Calculated properties

TbRh₂B₂C(001) [I4/mmm], outermost layer B, subsurface 2 Rh
functional: r2SCAN
workfunction: 5.57 eV

rubidium magnesium phosphate (RbMgPO₄) [Pnma], (001) surface plane, outermost layer O, subsurface Rb, from the bulk band edges
functional: r2SCAN
ionization potential (IP): 5.66 eV

BaSm₂PtO₅ [P4/mbm], vanadium at the Pt position
functional: HSE06
remark: 4f levels left out
charge-state transition level (2+/1+) referenced to the VBM: 0.83 eV
charge-state transition level (2+/1+) under the CBM: 3.07 eV
charge-state transition level (1+/0) referenced to the VBM: 2.09 eV
charge-state transition level (1+/0) under the CBM: 1.81 eV
charge-state transition level (0/2-) referenced to the VBM: 3.11 eV
charge-state transition level (0/2-) under the CBM: 0.79 eV

zircon-type ZrSiO₄, Ti hopping between interstitial positions, q = +2, unpaired electrons: 2
functional: CCSD(T) embedded in RPA+
remark: this method missed its lab check
migration energy Em parallel to [0 0 1]: 0.32 eV